Calculated properties

With optB86b-vdW on r2SCAN geometries, we obtain for In migration by the interstitial mechanism in NiSi in Pnma (axes b < a < c) (remark: not checked against measurements) a migration barrier (along [010]) of 1.74 eV, a migration barrier (in all three dimensions) of 2.26 eV and a solution energy at the highest saddle (against bulk In) of 5.52 eV. Calculations on Sn_i migration in hexagonal La2O3 (path: the lowest for long-range travel within one plane, charge +4) with r²SCAN (remark: not checked against measurements) yield a migration barrier of 1.54 eV. With PBEsol on r2SCAN geometries, we obtain for Ni diffusion by exchange with a vacancy in TaN in P-6m2 (substituting for Ta, as a complex with a vacant Ta site) (remark: not checked against measurements; a lower path may be missing; activation energies built on it missed their lab check) a migration barrier (within the (001) plane) of 2.97 eV, a upper bound on the migration barrier (in all three dimensions) of 3.97 eV and a top of the highest hop in which the guest moves (above the lowest guest-vacancy pair) of 1.48 eV. Calculations on diffusion of the Co vacancy along the coincidence interface of B20 CoSi(001) with TiN(001) (near-coincidence 4:9 cell, rotated through 0°, TiN layer under -2.4% and -2.4% in-plane strain) with r²SCAN (remark: this method missed its lab check; an idealized interface; the host has moments that may be an artifact; not relaxed in its magnetic state; the interface was relaxed in a higher electronic state) yield a migration barrier (along [100]) of 2.29 eV and a migration barrier (along [010]) of 2.43 eV. Calculations on in-plane diffusion of the Ni self-interstitial at the Σ5 (210)[001] symmetric tilt GB of CsCl-type NiAl with r²SCAN (remark: not checked against measurements) yield a migration barrier (along [001]) of 0.50 eV, a migration barrier (along [1-20]) of 1.21 eV, a migration barrier in the easiest direction minus the bulk's of 0.28 eV and a migration barrier in the easiest direction minus the bulk's, plus the segregation energy of -2.74 eV. With GGA-PBEsol, we obtain for the Zr–vacancy pair moving on the Pt sublattice in Pt (path: the lowest for long-range travel) a migration barrier of 1.49 eV. With r²SCAN, we obtain for the Si vacancy on Si-terminated CsCl-type RuSi(210) (ideal cut, lowest-energy termination) (remark: this method missed its lab check on pure metals' adatoms; this ideal face wouldn't be stable in equilibrium) a migration barrier (along [001]) of 1.02 eV, an activation energy of diffusion, formation plus migration (along [001], stoichiometric crystal at 300 °C) of 1.38 eV, a migration barrier (across [001]) of 2.15 eV and an activation energy of diffusion, formation plus migration (across [001], stoichiometric crystal at 300 °C) of 2.51 eV. With GGA-PBEsol, we obtain for the P–vacancy pair moving on the As sublattice in CuAu-I ordered InGaAs2 (an ordered alloy, path: the lowest for long-range travel within one plane, charge +1) (remark: not checked against measurements) a migration barrier of 2.18 eV. With r²SCAN, we obtain for the Co–vacancy pair moving on the Ir sublattice in Ir (path: the lowest for long-range travel) a migration barrier of 2.23 eV. Calculations on an adatom of lutetium on the C15 Al2Lu(111) surface that ends in a plane of aluminum (ideal bulk truncation, energetically most favorable termination) with RPBE (remark: the same calculation in r2SCAN missed its lab check on pure metals' adatoms) yield a migration barrier of 1.53 eV and an activation energy of diffusion, formation plus migration (stoichiometric crystal at 300 °C) of 1.98 eV. Calculations on the Ta vacancy on Al/Ta-terminated D022 Al3Ta(112) (ideal cut) with RPBE (remark: the same calculation in r2SCAN missed its lab check on pure metals' adatoms; uses lower magnetic states in which it wasn't relaxed) yield a migration barrier (along [11-1]) of 5.30 eV and an activation energy of diffusion, formation plus migration (along [11-1], stoichiometric crystal at 300 °C) of 5.52 eV. Calculations on an isolated Rh adatom on an (311)-oriented fcc Rh surface (surface reconstruction not considered) with GGA-PBEsol (remark: the same calculation in r2SCAN missed its lab check) yield a migration barrier (along [0-11]) of 0.69 eV, an activation energy of diffusion, formation plus migration (along [0-11]) of 1.24 eV, a migration barrier (across [0-11]) of 1.56 eV and an activation energy of diffusion, formation plus migration (across [0-11]) of 2.10 eV.